{"formula": "ordered Zr0.5Ti1.5TaGe2", "sg": "Amm2", "xc": "PET-OMat-S (machine-learned potential)", "bulk modulus K [GPa]": 147}
{"formula": "Mg4KSb3", "sg": "P4/mmm", "case": "Cu_Mg, 1 in 16", "xc": "PBEsol+U", "remark": "doubtful", "net μ_spin per cell [Bohr magnetons]": 0.246, "max. atomic spin moment m_s [Bohr magnetons]": 0.029}